* bare W(110), ordered monolayer of the sulfonic acid C10H5F17O3S (R-SO3H → RSO3* + ½ H2, R = 1H,1H,2H,2H-perfluorodecyl): rev-vdW-DF2 (remark: not checked against measurements; a small difference, which magnifies errors) grafting energy per additional molecule between grafting densities of 2.36 and 2.83 nm⁻² (negative = favourable) -3.1 eV, grafting energy per additional molecule between grafting densities of 2.83 and 3.54 nm⁻² (negative = favourable) -3.1 eV